Calculated properties

Within SevenNet-l3i5 (machine-learned potential), BaSnF6 (R-3m) is found to have a volume of 15.9 Å³/atom.

Within r2SCAN, InGaAlAs3 (No. 25) is found to have an electron effective mass of 0.07 m_e.